DFT results

According to DFT-PBEsol, a neutral V_Al center (site 3 of 5) in Al5InAs6 (P3m1) (48-atom supercell, referenced to the pure elements) has a formation energy of 3.80 eV.
According to PET-OMAD-S (machine-learned potential), a neutral Te interstitial in Hf2S2SeTe (P3m1) (24-atom cell, from the pure elements) (remark: doubtful: it includes the strain energy of another functional's geometry) has a formation energy of 2.23 eV.
According to DFT-PBE, a neutral N_i center in In2LaN3 (P-3m1) (24-atom supercell, referenced to the pure elements) (remark: doubtful: it includes the strain energy of another functional's geometry) has a formation energy of 2.82 eV.
According to LAK, a neutral V_Ge center (site 3 of 3) in Ge3Si11 (Cm) (56-atom supercell, Ge-rich conditions) (remark: doubtful: it includes the strain energy of another functional's geometry) has a formation energy of 4.18 eV.
According to DFT (LDA), a neutral V_Si center in Si (Ia-3) (32-atom supercell, referenced to the pure elements) (remark: doubtful: it includes the strain energy of another functional's geometry) has a formation energy of 2.10 eV. Measurements on Si (Fd-3m) find a vacancy formation energy of 3.6 eV (EPR).
According to MACE-MPA-0 (machine-learned potential), a neutral V_O center in InScO3 (R3c) (40-atom supercell, referenced to the pure elements) has a formation energy of 4.89 eV.
At the LAK level, a neutral V_O center (site 1 of 4) in GeSiO4 (P21) (24-atom supercell, referenced to the pure elements) (remark: doubtful: it includes the strain energy of another functional's geometry) shows a formation energy of 5.42 eV.
At the r2SCAN+D3(BJ)-ATM level, a neutral V_Sb center (site 1 of 2) in Ga2AsSb (R3m) (32-atom supercell, referenced to the pure elements) (remark: doubtful: it includes the strain energy of another functional's geometry) shows a formation energy of 2.89 eV.